Calculated properties

Compound  System  Method  Remark  Ground-state QTAIM charge of C [e]  QTAIM charge of C in the presence of the core hole, including the hole's charge [e]  Adsorbate's uptake of Bader electrons in response to core ionisation (overstates the charge transfer)  Difference between the highest and lowest initial-state C 1s shifts of like atoms [eV]
amorphous SiO2 with 4.1 OH per nm²  C atom (in C12H33HfN4; bonded to 2 H, N and C; C-N 1.46 Å, C-C 1.53 Å; one of 3 alike) of reacted Hf(NEtMe)4 (turned into C12H33HfN4 (with H from the slab, on O)), coverage 0.69 per nm²  r2SCAN on r2SCAN+rVV10 geometries  one small patch, and a learned potential made the glass; the surface is metastable, as it has a lower form; other products may be lower  0.34  -0.73  0.07  0.18